Computed values

compound  space group  theory  E_pin(p-type) − E_VBM [eV]  n-type doping limit below the conduction band minimum [eV]
Ga2SeO6  P42/mnm  the study of doping limits (r2SCAN+rVV10, against HSE06's band edges)  0.60  -0.31